Computed values

formula & symmetry & theory & VB1–VB2 splitting [eV] \\
\hline
RbInH$_2$ (rubidium indium hydride) & Pnma, no. 62 & DFT (r2SCAN) & 0.00 \\
Cs5AcO4 & C2/m & r2SCAN+rVV10 & 0.04 \\